crystal; case; method; remark; core-level Ni 2p3/2 binding energy (from the Fermi level, calibrated to one measured line) [eV]
bare NiSi(010), in the setting Pnma, whose b is the shortest axis; "surface Ni atom (bonded to 5 Si, and to Ti of the adsorbate; 0.1 Å below the adsorbate-free surface's top heavy atom) beside reacted TiBr4 (split into Br3Ti (on Ni and Si) and Br (on Si)), coverage 0.89 per nm²"; RPBE ΔSCF on r²SCAN+rVV10 geometries; "its lab check passed, but had no case like this; the thin slab distorts; the surface is metastable, as it has a lower form; its calibration, in a metal, may not carry over; other products may be lower"; 853.39
clean Ni(111); "surface Ni atom (bonded to 9 Ni, and to Co of the adsorbate; 0.1 Å below the adsorbate-free surface's top heavy atom) beside the adsorbed product of the step CoCp(CO)2 → Co(C5H5)(CO)* + CO*, coverage = 1.20/nm2"; PBEsol ΔSCF on r²SCAN+rVV10 geometries; "its lab check passed, but had no case like this; its calibration, in a metal, may not carry over; the product may have lower forms; about the mean of a spin-split line"; 852.10